compound; symmetry; system; theory; electron work function [eV]
(100)-oriented Co₂Ni₈Zn surface; C2/m; 18.2 Å film; r²SCAN; 4.36
YAu; -; film, in (100) orientation,, about 11 Å thick, with Co for the outermost Au; GGA-PBEsol; 3.15
Ti₃In₂; -; film, in (101̄1) orientation,, about 8 Å thick ({411} on the underlying cubic axes), with Tl for the outermost In; optB86b-vdW; 4.30
(100)-oriented SrZn₂InGa surface; I4mm; 4.4 Å film; HSE; 3.41
ZrSnTe₄; P2/m; freestanding sheet, 1 layer; DFT-LDA; 5.43
(112̄0)-oriented Mg₂Pd₃Sn₂ surface; R3m; 11.2 Å film; GGA-PBEsol; 4.32
Ta3Pd; Cmmm; (100) surface, 10.3 Å film; r²SCAN; 4.02
(100)-oriented NbSiSb surface; P4/nmm; 3.6 Å film; AM05; 4.16